r2SCAN gives LiAgGa2S4 (I-42m, tetragonal) a static permittivity of 8.2. PET-MAD-S 1.6 (machine-learned potential) gives HfRuAl2 (I-4m2, tetragonal) a highest zone-centre vibration of the computed cell of 348.0 cm⁻¹. SCAN+rVV10 gives TaRu5Si4 (P4/mmm, tetragonal) a volume of 12.8 Å³/atom. PBEsol predicts that Sn3Ge2C (I-4m2, tetragonal) (-2% uniaxial strain along [001]) has a volume of 23.7 Å³/atom. PET-MAD-S 1.6 (machine-learned potential) predicts that ordered Ti2Mg0.25Cd0.75 (C2/m, monoclinic) has a shear modulus (Hill average) of 40.02 GPa, a Young's modulus (Hill average) of 104.8 GPa, a highest zone-centre vibration of the computed cell of 289.0 cm⁻¹, an energy of mixing from Ti2Mg and Ti2Cd in the I4/mmm structure of -14.98 meV/atom, a Poisson's ratio (Hill average) of 0.309 and a longitudinal speed of sound in a polycrystal of 5.065 km/s. MACE-MPA-0 (machine-learned potential) predicts that TaB (Cmcm) (+1.6% biaxial strain in the (001) plane, other dimensions held) has an energy relative to the unstrained cell of 14.63 meV/atom and a mean in-plane stress, positive in tension of 12.33 GPa. PBEsol gives AgZrTa (Cmme, orthorhombic) a lowest optical phonon at the zone centre (negative if imaginary) of 26.79 cm⁻¹, an electron-phonon coupling constant λ of 0.962 and an electrons' mean free path at 300 K of 2.508 nm. r²SCAN+rVV10 predicts that Sc3Pd2Cu (P4/mmm, tetragonal) has an energy of formation of -0.71 eV/atom. r2SCAN predicts that FeSi (Pm-3m) (-1% biaxial strain in the (111) plane) has a lowest optical phonon at the zone centre (negative if imaginary) of 316.6 cm⁻¹. HSE06 gives Zr2TaVN4 (P3m1, trigonal) (remark: doubtful: the average over energy may be far from the value at the Fermi level itself, and can even change the other way) a density of states within about 0.2 eV of the Fermi level of 0.247 states/eV per atom. LDA predicts that RaAuTeF (P4/nmm, tetragonal) has an energy of formation of -1.91 eV/atom. PBEsol gives RbRhS2 (R-3m, rhombohedral) a bulk modulus of 72 GPa. PBEsol predicts that Sc6In3P2N (C2/m, monoclinic) has an energy of formation of -1.05 eV/atom. HSE06 predicts that MgVO3 (Cmcm, orthorhombic) (-0.8% biaxial strain in the (100) plane) has a calculated band gap of 4.06 eV. HLE17 predicts that ScVO4 (P2/c, monoclinic) (remark: doubtful) has a hole mass (harmonic mean over directions) of 1.645 m_e. LDA predicts that Ti5Ir (P4/mmm, tetragonal) (remark: doubtful: it includes the strain energy of another functional's geometry) has an energy of formation of -0.29 eV/atom. r2SCAN gives NbAuAl (I4mm, tetragonal) a density of 10.59 g/cm³, a mean distance to the nearest neighbour of 2.724 Å, a lattice constant a of 2.994 Å, a lattice constant c of 11.08 Å and a shortest distance from Au to another atom of 2.675 Å. N12 predicts that InNiF6 (R-3, rhombohedral) (+3% uniaxial strain along [0001]) has a density of states within about 0.2 eV of the Fermi level of 0.523 states/eV per atom, a spin polarisation near the Fermi level of 100 % and a largest spin moment on one atom of 0.792 μB. HSE03 predicts that CdSiF6 (R-3, rhombohedral) has a volume of 13.4 Å³/atom. r2SCAN predicts that ZnCdHg2S4 (I-4, tetragonal) has a volume of 24.1 Å³/atom. r2SCAN predicts that CaHOF (R3m, rhombohedral) (-0.8% biaxial strain in the (0001) plane) has a static permittivity of 5.1. PBEsol predicts that VPSe (Immm, orthorhombic) has a density of 6.008 g/cm³, a mean distance to the nearest neighbour of 2.427 Å, a lattice constant a of 3.260 Å, a lattice constant b of 4.662 Å, a lattice constant c of 11.70 Å and a mean distance from the V site to its 9 nearest neighbours of 2.540 Å. r2SCAN predicts that Ti2VMo9 (Immm, orthorhombic) has a density of states within about 0.4 eV of the Fermi level of 0.673 states/eV per atom, a highest zone-centre vibration of the computed cell of 301.6 cm⁻¹ and an energy of mixing from VMo3 and TiMo3 in the Fm-3m structure of -3.892 meV/atom. PBEsol+SOC gives Fr2CsCuF6 (Fm-3m) a largest spin moment on one atom of 1.067 μB and a largest orbital moment on one atom, in size of 0.097 μB.